DFT-PBEsol run on rhombohedral Y2PdNiBi2 (No. 160), neutral bismuth vacancy defect (4-fold site), simulation box of 24 atoms finished: computed gap between filled and empty levels = 0.000 eV
DFT (LDA) run on InGa2As3 (Cm), neutral In vacancy, 30-atom cell finished: computed gap between filled and empty levels = 0.000 eV
DFT (LDA) run on trigonal Hf2ZrSe6 (No. 164) finished: computed gap between filled and empty levels = 0.040 eV
optB86b-vdW run on trigonal In2Ga2Se3Te (No. 156), tin at the gallium position (site 2 of 2), 1-in-8 replacement finished: computed gap between filled and empty levels = 0.000 eV
DFT-r2SCAN run on In2Ga4As5Sb (P3m1), neutral In vacancy (next to 4 As), 36-atom cell (remark: doubtful: the moment doesn't fit the electron count, so bands are partly filled on this k-mesh) finished: computed gap between filled and empty levels = 0.000 eV
DFT-r2SCAN run on shandite Ni3Pb2S2, arsenic at the lead position (8-fold site), 1-in-8 replacement finished: computed gap between filled and empty levels = 0.000 eV
DFT (LDA) run on orthorhombic ScPdSb (No. 44), neutral antimony vacancy defect, 24-atom supercell, +0.75% in-plane biaxial strain, (110)-oriented in the ordered crystal's frame finished: computed gap between filled and empty levels = 0.000 eV
DFT-PBE run on monoclinic Ga2AlAsSb2 (No. 8), neutral gallium vacancy defect (next to 1 As and 3 Sb), simulation box of 36 atoms finished: computed gap between filled and empty levels = 0.000 eV
PBE+D3(BJ) run on CuPt-ordered InGaAs2 (R3m), neutral In vacancy, 28-atom cell (remark: doubtful: the moment doesn't fit the electron count, so bands are partly filled on this k-mesh) finished: computed gap between filled and empty levels = 0.000 eV
AM05 run on diamond-cubic Ge (Fd-3m), N substituting for Ge, 6.25% N finished: computed gap between filled and empty levels = 0.000 eV
LDA (VWN) run on cubic ordered Mg0.75Zn0.25S (No. 221), indium at the magnesium position, x_In = 16.7% finished: computed gap between filled and empty levels = 0.000 eV
DFT-PBEsol run on BaGaGeH (Cm), La substituting for Ba, under +4.5% of biaxial strain in the (11-20) plane, 16.7% La finished: computed gap between filled and empty levels = 0.000 eV
HSE06@PBE run on hexagonal Pb6SiO8 (No. 186), neutral silicon interstitial, simulation box of 30 atoms finished: computed gap between filled and empty levels = 0.984 eV
PBE0 run on rutile NiF2, oxygen at the fluorine position, biaxial ε∥ = -0.8% on (001), doping level 1/16 finished: computed gap between filled and empty levels = 3.296 eV, net spin moment of the cell = 1 μB, largest spin moment on one atom = 1.800 μB
DFT-PBE run on triclinic In5P2AsSb2 (No. 1), neutral arsenic interstitial, simulation box of 30 atoms finished: computed gap between filled and empty levels = 0.000 eV
HSE06@PBE run on alpha-quartz GeO2, neutral germanium vacancy defect, simulation box of 27 atoms finished: computed gap between filled and empty levels = 2.277 eV, net spin moment of the cell = 4 μB, largest spin moment on one atom = 0.626 μB
DFT-PBEsol run on cubic Rb2NiF6 (No. 225), oxygen at the fluorine position, x_O = 16.7% finished: computed gap between filled and empty levels = 0.000 eV
DFT-PBEsol run on tetragonal Pb3SSe2 (No. 139), phosphorus at the selenium position, 1-in-10 replacement finished: computed gap between filled and empty levels = 0.000 eV
DFT (LDA) run on rhombohedral GeSb2Se4 (No. 160) finished: computed gap between filled and empty levels = 0.144 eV
DFT (LDA) run on cubic Sn3PbSe4 (No. 221), neutral antisite lead on the selenium sublattice (next to 6 Sn), simulation box of 32 atoms finished: computed gap between filled and empty levels = 0.000 eV
optB86b-vdW run on trigonal Al2NP (No. 156), selenium at the phosphorus position, x_Se = 25% finished: computed gap between filled and empty levels = 0.000 eV
PBE+D3 run on Ba2SrCdGe4Si (Cm) finished: computed gap between filled and empty levels = 0.000 eV
DFT-r2SCAN run on orthorhombic InGaPSb (No. 25), neutral interstitial lithium atom, simulation box of 32 atoms finished: computed gap between filled and empty levels = 0.000 eV
vdW-DF-cx run on SnPtS2Se2 (Pm), P substituting for Se (next to 1 Pt and 2 Sn), 1 in 8 finished: computed gap between filled and empty levels = 0.000 eV